Computed values

rhombohedral LaAlO3 (R-3c), Br on O's site, in the growth that favours it most, with chemical potentials relative to the elements of -2.8 eV for Br and -5.45 eV for O by r2SCAN with HSE06 band edges (remark: not converged with the cell's size; not checked against measurements) -> energy of formation for net charge +1 with the electron chemical potential at the VBM 1.54 eV, defect formation energy with EF halfway between the VBM and CBM 4.20 eV